Within MS-B86bl, As on the Si site in wadsleyite-type zinc silicate (1 in 4) is found to have a net spin moment of the cell of 0.969 μB and a largest spin moment on one atom of 0.197 μB.
A neutral Cl vacancy (site 3 of 3) in C3Se2Cl4 [P21/m] (36-atom cell) was studied in optB88-vdW, where its net spin moment of the cell equals 1 μB and its largest spin moment on one atom equals 0.424 μB.
Within BEEF-vdW, Ga substituting for Ge in IrCoGe2 [Fm-3m] (1 in 16) is found to have a net spin moment of the cell of 12.41 μB and a largest spin moment on one atom of 1.224 μB.
Within rVV10, P on the S site (next to 3 Ca and 3 Sb) in Ca₃Sb₂S₄Te₂ [R3̄m] (1 in 16) is found to have a net spin moment of the cell of 0.913 μB and a largest spin moment on one atom of 0.178 μB.
Ru substituting for Li in LiNbO2 [P63/mmc] (1 in 8) was studied in r²SCAN-L, where its net spin moment of the cell equals 1 μB and its largest spin moment on one atom equals 0.732 μB.
Mg substituting for Si (site 3 of 3) in 6H-SiC [P63mc] (1 in 24) was studied in r²SCAN, where its net spin moment of the cell equals 2 μB and its largest spin moment on one atom equals 0.362 μB.
A neutral Sn vacancy (site 2 of 2) in Zn₃Al₂Sn₃N₈ [P4̄] (32-atom cell) was studied in r²SCAN+D3(BJ), where its net spin moment of the cell equals 4 μB and its largest spin moment on one atom equals 0.594 μB.
Pt on the Pd site in U₂PdS₄ [Fdd2] (1 in 4) was studied in PBEsol, where its net spin moment of the cell equals 16 μB and its largest spin moment on one atom equals 1.747 μB.